{"formula": "Li₂Ni₃Si", "sg": "R3̄m", "xc": "r2SCAN meta-GGA", "average DOS within approximately ±0.2 eV of the Fermi level [states/eV per atom]": 0.434}
{"formula": "CuHg₂InTe₄", "sg": "Cm", "case": "(010)-plane biaxial strain: +1.2%", "xc": "r2SCAN meta-GGA", "volume per atom [A^3/atom]": 33.3}
{"formula": "Hf₂CSn MAX phase", "case": "shear strain of +6.75% between the [11̄00] and [0001] directions", "xc": "r2SCAN meta-GGA", "lowest Γ-point phonon frequency excluding acoustic modes (imaginary reported as negative) [cm-1]": 41.38}
{"formula": "Zr₃Sn", "sg": "Cmcm", "case": "at the lattice parameters of Ti₃Sn", "xc": "HSE06 hybrid DFT", "average DOS within approximately ±0.2 eV of the Fermi level [states/eV per atom]": 0.452}
{"formula": "La₂IrNi₂", "sg": "Immm", "xc": "r2SCAN meta-GGA", "volume per atom [A^3/atom]": 19.7}
{"formula": "W₃TiC₄", "sg": "P6̄m2", "xc": "DFT (PBEsol)", "remark": "doubtful: two programs disagree under PBEsol", "average DOS within approximately ±0.2 eV of the Fermi level [states/eV per atom]": 0.358, "largest atomic spin magnetic moment [μB]": 0.321}
{"formula": "Sr₂K₂NiO₂Se₂", "sg": "I4/mmm", "xc": "r2SCAN+rVV10", "volume per atom [A^3/atom]": 20.7}
{"formula": "CaMgS₂", "sg": "P4/mmm", "case": "under biaxial strain of +3.6% in the (001) plane, other dimensions fixed", "xc": "LC-ωPBE", "calculated electronic band gap [eV]": 7.89}
{"formula": "CsRbGeBr₄", "sg": "I4mm", "case": "under biaxial strain of +2% in the (110) plane, other dimensions fixed", "xc": "r2SCAN meta-GGA", "strain energy Es [meV/atom]": 3.502, "mean in-plane stress σ∥ (positive = tensile) [GPa]": 0.696}
{"formula": "TiV₄W", "sg": "F4̄3m", "case": "(001)-plane biaxial strain: +1%", "xc": "HSE06 hybrid DFT", "calculated electronic band gap [eV]": 0.00}
{"formula": "RbCdSbBr₂Cl₄", "sg": "C2", "xc": "DFT (PBEsol)", "volume per atom [A^3/atom]": 33.8}
{"formula": "BaBiSbO6", "sg": "P312", "xc": "r2SCAN+D3(BJ)-ATM", "me* [m0]": 0.51}
{"formula": "beta-KrF₂", "sg": "P4₂/mnm", "case": "at p = 1 GPa", "xc": "rVV10", "volume per atom [A^3/atom]": 18.7}
{"formula": "Ta2Nb3N5", "sg": "P-6m2", "xc": "PET-OMat-S (machine-learned potential)", "remark": "without LO-TO splitting", "maximum zone-center phonon frequency (no LO-TO splitting) [cm-1]": 646}
{"formula": "Mg₃HgZn₄Te₈", "sg": "P3m1", "xc": "DFT (PBEsol)", "remark": "without LO-TO splitting", "maximum zone-center phonon frequency (no LO-TO splitting) [cm-1]": 286}
{"formula": "LaCu₂BiO₂Te₂", "sg": "P4mm", "xc": "SevenNet-l3i5 (machine-learned potential)", "lowest Γ-point phonon frequency excluding acoustic modes (imaginary reported as negative) [cm-1]": -28.78}
{"formula": "PdAg2Sn4", "sg": "R-3m", "case": "on the lattice of PdCu2Sn4", "xc": "r2SCAN meta-GGA", "lowest Γ-point phonon frequency excluding acoustic modes (imaginary reported as negative) [cm-1]": 50.36}
{"formula": "RbK₃Zn₂As₂H₂", "sg": "Pm", "case": "-1.2% axial strain in the [001] direction", "xc": "GW (G0W0 from PBEsol)", "calculated electronic band gap [eV]": 2.46}
{"formula": "SrMg₂As₂", "sg": "P3̄m1", "case": "+4.5% axial strain in the [0001] direction", "xc": "DFT (PBEsol)", "lowest Γ-point phonon frequency excluding acoustic modes (imaginary reported as negative) [cm-1]": 99.90, "isotropic average of the lattice thermal conductivity tensor at room temperature [W/(m·K)]": 5.210, "phonon thermal conductivity κph in the plane normal to c at room temperature [W/(m·K)]": 5.389, "κL along the c axis at room temperature [W/(m·K)]": 4.851, "κl,avg (300 K, no isotope scattering) [W/(m·K)]": 5.264}
{"formula": "SrMg₂CuGa", "sg": "I4mm", "case": "at the lattice parameters of SrMg₂AuGa", "xc": "SOGGA11", "average DOS within approximately ±0.2 eV of the Fermi level [states/eV per atom]": 0.684}
{"formula": "Pd7Li", "sg": "Fm-3m", "case": "on the lattice of Pd7Ni", "xc": "TM", "calculated electronic band gap [eV]": 0.00}
{"formula": "InAlMo2O8", "sg": "P-3m1", "xc": "DFT (PBEsol)", "average high-frequency dielectric constant": 3.687, "directionally averaged long-wavelength refractive index": 1.920, "signed birefringence (nε − nω)": -0.097}
{"formula": "Tl₂SrPbBr₆", "sg": "R3", "xc": "r2SCAN meta-GGA", "theoretical density [g/cm^3]": 5.037, "mean nearest-neighbour distance [angstrom]": 3.093, "unit-cell parameter a [angstrom]": 8.141, "c [angstrom]": 20.39, "average distance from Pb to its 6 nearest neighbors [angstrom]": 3.034, "average distance from Sr to its 6 nearest neighbors [angstrom]": 3.046}
{"formula": "Ba₃Zn₃SbAs₂H₃", "sg": "R3", "xc": "HSEsol", "compression modulus [GPa]": 52}
{"formula": "ScInSe₂", "sg": "R3̄m", "xc": "HSE06 hybrid DFT", "calculated electronic band gap [eV]": 0.55}
{"formula": "Sc₃In₃Al₂N₈", "sg": "P2/m", "case": "-2% axial strain in the [010] direction", "xc": "r2SCAN meta-GGA", "remark": "without LO-TO splitting", "maximum zone-center phonon frequency (no LO-TO splitting) [cm-1]": 688}
{"formula": "Nb₃PtN", "sg": "Pmmm", "xc": "r2SCAN+SOC", "average DOS within approximately ±0.2 eV of the Fermi level [states/eV per atom]": 0.713}
{"formula": "Cs2NiF5", "sg": "P4/mmm", "case": "-3.6% uniaxial strain along [001]", "xc": "r2SCAN+rVV10", "magnetic moment [μB per atom]": 0.00}
{"formula": "YTaAs", "sg": "I4/mmm", "case": "+2.25% biaxial strain in the (001) plane", "xc": "HSEsol", "volume per atom [A^3/atom]": 20.4}
{"formula": "ZrVGa", "sg": "I4/mmm", "xc": "r2SCAN+SOC", "volume per atom [A^3/atom]": 17.2}
{"formula": "IrPt₂Al₂", "sg": "P3̄m1", "case": "at p = 20 GPa", "xc": "DFT (PBEsol)", "lowest Γ-point phonon frequency excluding acoustic modes (imaginary reported as negative) [cm-1]": 143.8}
{"formula": "Zr₄AuCu", "sg": "Cmmm", "xc": "r2SCAN meta-GGA", "average DOS within approximately ±0.2 eV of the Fermi level [states/eV per atom]": 0.578}